- cubic ordered ZnSe0.25S0.75 (#215), Y_Zn, alloy with ordered site occupancies: r2SCAN nearest-neighbour distance dNN of Y (neighbour: S), charge -1 2.59 Å, distance of the Y atom from the lattice site, charge -1 0.24 Å
- amorphous form of InGaZnO4, O atom (bonded to 2 In, 1 Ga and 1 Zn; to 1 In, 1 Ga and 1 Zn without the defect; 3.60 Å from the defect) at an O vacancy with one H 2.3 Å away (charge +1; as H on metal; the missing O was bonded to 1 In, 1 Ga and 2 Zn; the metals nearest to the vacant site are Ga at 2.0 Å, Zn at 2.2 Å, Zn at 2.4 Å, In at 3.0 Å and Ga at 3.1 Å): r2SCAN (remark: not checked against measurements; a learned potential made the glass; without the cell's charged background, about 0.2 eV higher per unit of positive charge; with the core hole its sign may differ) initial-state ΔBE(O 1s) vs. the O mean in the defect-free film -0.24 eV, O 1s binding energy shift without final-state effects, relative to the same atom in the absence of the defect 0.49 eV
- Si0.5Ge0.5 (001) 2x1, clean, fully strained to Si, in-plane strain −2.0%, reaction BH3(g) → BH2* + H* (dissociative adsorption; BH2 goes to the Ge atom and H to the Si atom) at the two atoms of one dimer (bare Si and bare Ge), 2.36 nm² surface cell: RPBE//r2SCAN+rVV10 (remark: not checked against measurements; one random arrangement of the alloy) E_ads of the unreacted molecule (negative = bound) -1.19 eV
- non-crystalline In-Zn oxide of metal composition In:Zn = 1:1, Zn atom (with a share of the trapped electrons; neighbours O at 1.93, 2.04 and 2.14 Å; nearest metal In at 2.77 Å; 3.76 Å from the defect) at interstitial H (charge -1; as a hydroxyl; nearest metals Zn at 2.5 Å, Zn at 2.7 Å, In at 2.8 Å, In at 2.8 Å and In at 3.0 Å): r2SCAN (remark: not checked against measurements; a learned potential made the glass; it may ionize in a larger cell; metals trap two of the electrons, and in HSE06 such forms are almost never as stable as charge +1; without the cell's charged background, about 0.2 eV higher per unit of positive charge; with the core hole its sign may differ) initial-state ΔBE(Zn 1s) vs. the Zn mean in the defect-free film 1.01 eV, Zn 1s binding energy shift without final-state effects, relative to the same atom in the absence of the defect 0.77 eV
- diffusion of the interstitial B along the coincidence interface of Al-terminated θ-CuAl2(001) with O-terminated α-quartz SiO2(0001), 3:5 coincidence cell, rotation angle 15°, SiO2 strained by 3.5% and -0.4%: RPBE (remark: the same calculation in r2SCAN missed its lab check; an idealized interface; some host atoms leave their sites in the lowest form) energy barrier to migration along [010] 1.28 eV, energy barrier to migration along [-100] 1.28 eV, lowest-direction migration energy relative to bulk 1.03 eV, migration barrier in the easiest direction minus the bulk's, plus the segregation energy 0.26 eV
- non-crystalline In-Zn oxide of metal composition In:Zn = 1:3, Zn atom (bonded to 4 O; 3.09 Å from the defect) at an O vacancy with one H 4.1 Å away (charge -1; as H on metal; the missing O was bonded to 1 In and 3 Zn; the metals nearest to the vacant site are In at 1.4 Å, Zn at 1.8 Å, Zn at 2.1 Å, Zn at 2.7 Å and Zn at 3.3 Å): HSE06 on r2SCAN geometries (remark: such values missed their lab check; a learned potential made the glass; it may ionize in a larger cell; metals trap two of the electrons, and in HSE06 such forms are almost never as stable as charge +1) ⁶⁷Zn quadrupole coupling constant (C_Q) -27.1 MHz
- clean GaAs(001)(2×4)-β2, reaction PH2C(CH3)3(g) → PHC(CH3)3* + H* (dissociative adsorption) at the two atoms of one dimer (bare As and bare As), top-dimer site, 2.55 nm² simulation cell: transition-state theory on RPBE//r2SCAN+rVV10 (remark: r2SCAN+rVV10 missed its lab check on barriers; the adsorbed state is at another site) log10 of the rate constant in s⁻¹ from the adsorbed state at 400 °C 1.6, log10 of the rate constant in s⁻¹ from the adsorbed state at 550 °C 3.6, log10 of the rate constant in s⁻¹ from the adsorbed state at 700 °C 5.0
- reaction ZrCp2Cl2* + H* → ZrCpCl2* + CpH* on Al-terminated D023-ZrAl3(110): optB88-vdW//rev-vdW-DF2 (remark: the same calculation in rev-vdW-DF2 missed its lab check; a lower path, on which other bonds change too, may exist; only an estimate, as no saddle converged) E_act vs. separately adsorbed reactants 1.56 eV
- amorphous In-Zn oxide (In:Zn = 1:5), Zn atom (bonded to 4 O; 2.39 Å from the defect) at two interstitial H from a split H2 (charge 0; as one H on metal and a hydroxyl; the metals nearest to either H are Zn at 1.7 Å, Zn at 1.7 Å, Zn at 2.3 Å, Zn at 2.4 Å and Zn at 2.6 Å): LAK on r2SCAN geometries (remark: such values missed their lab check; a learned potential made the glass) ⁶⁷Zn quadrupole coupling constant (C_Q) 19.5 MHz
- monolayer of NbOF2 isostructural with NbOI2, paraelectric phase, on the ferroelectric lattice: PBEsol (remark: not checked against measurements) energy relative to the polar phase 11.42 meV per 8-atom cell
- h-BN, Be_B-Be_B pair, measured cell parameters, q = 0, total spin 1, roughly C1: r2SCAN on HSE06 geometries total spin-up minus spin-down population of the B atoms -0.03 electrons, total spin-up minus spin-down population of the Be atoms 0.02 electrons, total spin-up minus spin-down population of the N atoms 2.01 electrons
- bare Ta(110), C atom (bonded to 3 H and C; one of 2 alike) of intact adsorbed acetylacetone (enol), coverage 0.81 per nm²: PBEsol ΔSCF on r2SCAN+rVV10 geometries (remark: not checked against measurements) core-level C 1s binding-energy shift (relative to C bonded to 3 H and C in gaseous Hacac, a mean over 2 such atoms, after adding the adsorbate-free surface's work function) -1.17 eV